crystal & case & method & remark & out-of-plane polar cation-anion offset in cation plane 7 [Å] & out-of-plane polar cation-anion offset in cation plane 8 [Å] & out-of-plane polar cation-anion offset in cation plane 9 [Å] & out-of-plane polar cation-anion offset in cation plane 10 [Å] & out-of-plane polar cation-anion offset in cation plane 11 [Å] & out-of-plane polar cation-anion offset in cation plane 12 [Å] \\
\hline
Pt(001)/P4mm-PbTiO3(001)/Pt(001) junction in short circuit & 17 cation planes thick, ending in TiO2, fcc Pt strained to fit the film, abrupt single-domain model, with Sn in place of all the outermost cations at its top interface, polarized toward the top interface, planes counted from the interface that the polarization points away from & r2SCAN+rVV10 & not checked against measurements & 0.40 & 0.58 & 0.40 & 0.59 & 0.40 & 0.58 \\
SrRuO3/t-BaTiO3 (P4mm)/SrRuO3 (001) junction with RuO2-terminated electrodes at zero bias (short circuit) & 17 cation planes thick, ending in BaO, cubic perovskite SrRuO3 strained to fit the film, abrupt single-domain model, with Pb in place of all the outermost cations at its top interface, polarized away from the top interface, planes counted from the interface that the polarization points away from & r2SCAN+rVV10 & not checked against measurements & 0.08 & 0.10 & 0.08 & 0.10 & 0.08 & 0.10 \\